DFT results

formula; space group; theory; shear modulus μ [GPa]; Young modulus [GPa]; ν; density [g/cm³]; bulk modulus under hydrostatic loading [GPa]; universal anisotropy factor A_U; measured
Nb3P; I-4; r2SCAN meta-GGA; 77.7; 207; 0.33; 7.80; 205; 0.28; Nb3P (P42/n): density 7.875 g/cm³ (X-ray)
half-Heusler ScAuSn; F-43m; r2SCAN meta-GGA; 51.1; 131; 0.28; 8.87; 101; 0.31; -
SrB2S4; Cc; r2SCAN meta-GGA; 19.7; 50.2; 0.28; 2.79; 34.5; 1.4; -
Y6Cu2Al; Immm; r2SCAN meta-GGA; 27.2; 70.3; 0.29; 4.86; 56.4; 0.22; -